formula, symmetry, system, theory, remark, result
HgPb3Se3Te, R3m, at 4 GPa, PET-OMAD-S (machine-learned potential), -, volume per atom 24.9 Å^3/atom
LiTaIrIn, F-43m, -, MVS, doubtful, harmonic average of the effective mass of holes over crystal directions 0.380 mₑ